| Compound | Symmetry | System | Theory | Volume [Å³/atom] |
|---|---|---|---|---|
| SrNiSO6 | P312 | +0.5% biaxial strain in the (0001) plane | HSE06 | 11 |